the strontium lead tin oxide SrPbSn2O6 (P4/mmm) was studied in MACE-MPA-0 (machine-learned potential), where its shear modulus (Hill average) equals 81.79 GPa, its Young's modulus (Hill average) equals 205.5 GPa, its elastic constant C11 equals 260.8 GPa, its elastic constant C12 equals 80.32 GPa, its elastic constant C13 equals 80.14 GPa and its elastic constant C33 equals 262.9 GPa.
Within SevenNet-0 (machine-learned potential), the titanium niobium silicide Ti3NbSi8 (Amm2) is found to have a shear modulus (Hill average) of 42.88 GPa, a Young's modulus (Hill average) of 116.4 GPa, a Poisson's ratio (Hill average) of 0.357, a longitudinal speed of sound in a polycrystal of 6.634 km/s, a transverse speed of sound in a polycrystal of 3.131 km/s and an elastic Debye temperature of 429.3 K.
the lead cadmium zinc selenide Pb6CdZnSe8 (P2/m) was studied in PET-OMAD-S (machine-learned potential), where its shear modulus (Hill average) equals 16.84 GPa and its Young's modulus (Hill average) equals 45.65 GPa.
Ru4Ge3Si (R3) was studied in PET-MAD-S 1.6+D3(BJ) (machine-learned potential), where its shear modulus (Hill average) equals 71.29 GPa, its Young's modulus (Hill average) equals 186.1 GPa, its elastic constant C11 equals 272.2 GPa, its elastic constant C12 equals 111.4 GPa, its elastic constant C13 equals 92.61 GPa and its elastic constant C33 equals 293.2 GPa.